Formula  Symmetry  Functional  Remark  Result
WZrSiGe  Pmm2, orthorhombic  PET-MAD-S 1.6 (machine-learned potential)  doubtful: it relaxed to a cell whose proportions differ from the given one's by over 8%  enthalpy of formation -0.20 eV/atom
Pb$_2$TiSnO$_6$  P4/mmm, tetragonal  MACE-MPA-0 (machine-learned potential)  -  C44 80.18 GPa